First-principles data

Compound; Symmetry; Theory; Zr-site bond distance averaged over the first neighbor shell [angstrom]
Zr2S2SeTe; Pm; r²SCAN+rVV10; 2.659